formula; space group; functional; mass per unit volume [g/cc]; energy above the convex hull of competing phases [meV per atom]; atomization energy per atom [eV atom⁻¹]; DOS at EF [per eV per atom]
eta-Mn3N2; I4/mmm; r2SCAN; 6.05; -47; 4.44; 0.28